According to TASK on r2SCAN geometries, MgZnO2 in space group Pmc2₁ doped to 1.3×10²¹ cm⁻³ with Ta on the Zn sublattice (6.25% of sites) (ordered alloy, periodic neutral dopants, undoped r2SCAN lattice, site symmetry m, no SOC) (remark: not checked against measurements; another form is close in energy, and other methods may prefer it; dopant states pin the Fermi level, so the carrier count is an estimate) has a calculated mean energy of the in-gap impurity band above the valence band maximum of 2.75 eV, a calculated onset of the in-gap impurity band (VBM set to zero) of 2.57 eV, a calculated energy above the VBM of the top of the impurity band in the bandgap of 2.80 eV, a filling fraction of the dopant-induced band in the gap of 100 %, a projection of the in-gap impurity band onto the Ta atom of 4 % and a projection of the in-gap impurity band onto the atoms adjacent to Ta of 2 %. At the r2SCAN level, Si-doped AlSb (F-43m, 2.7×10²⁰ cm⁻³, 1.56% of Al sites substituted) (neutral dopant repeated periodically, cell clamped at the dopant-free r2SCAN+rVV10 lattice, SO coupling ignored) (remark: not checked against measurements) shows a calculated mean energy of the in-gap impurity band above the valence band maximum of 1.39 eV, a calculated onset of the in-gap impurity band (VBM set to zero) of 1.10 eV, a calculated energy above the VBM of the top of the impurity band in the bandgap of 1.48 eV, a filling fraction of the dopant-induced band in the gap of 49 %, a projection of the in-gap impurity band onto the Si atom of 18 % and a projection of the in-gap impurity band onto the atoms adjacent to Si of 40 %. At the TASK on r2SCAN geometries level, P63mc 4H-SiC with 6.25% Se occupancy of the C sublattice (3.0×10²¹ cm⁻³) (ordered neutral h-site dopants, 4 Si neighbors, undoped-host lattice (r2SCAN), site sym. 3m, w/o SOC) (remark: not checked against measurements; the structure may be peculiar to so small a cell; another form is close in energy, and other methods may prefer it) shows a calculated mean energy of the in-gap impurity band above the valence band maximum of 1.05 eV, a calculated onset of the in-gap impurity band (VBM set to zero) of 0.00 eV, a calculated energy above the VBM of the top of the impurity band in the bandgap of 1.64 eV, a filling fraction of the dopant-induced band in the gap of 100 %, a projection of the in-gap impurity band onto the Se atom of 9 % and a projection of the in-gap impurity band onto the atoms adjacent to Se of 36 %. At the TASK on r2SCAN geometries level, F-substituted GaN (P63mc, N-site dopant fraction 1.39%, dopant density 6.1×10²⁰ cm⁻³) (neutral dopants repeated periodically, r2SCAN lattice constants of the undoped host, site symmetry m (C_s), SOC neglected) (remark: not checked against measurements; another form is close in energy, and other methods may prefer it) shows a calculated mean energy of the in-gap impurity band above the valence band maximum of 1.45 eV, a calculated onset of the in-gap impurity band (VBM set to zero) of 1.32 eV, a calculated energy above the VBM of the top of the impurity band in the bandgap of 1.49 eV, a filling fraction of the dopant-induced band in the gap of 100 %, a projection of the in-gap impurity band onto the F atom of 8 % and a projection of the in-gap impurity band onto the atoms adjacent to F of 43 %.